DFT results

Compound	Space group	Method	Formation energy from the elements [eV per atom]
rhombohedral Hf₂Ta₂C₃	R3̄m	r2SCAN	-0.9
orthorhombic Sc₄PtGe₃	Pmm2	r2SCAN	-1.0
beta-cadmium diphosphide	-	HSEsol	-0.2
tetragonal Os₃PtAl₄	P4/mmm	r2SCAN	-0.6
Zr6Ru7Al16	Fm-3m	r2SCAN+rVV10	-0.7
cubic Zr₃Zn₃N	Fd3̄m	r2SCAN+rVV10	-0.9
orthorhombic MgCdSeS	Pca2₁	r2SCAN	-1.2
monoclinic lanthanum tantalate	C2/c	r2SCAN	-3.5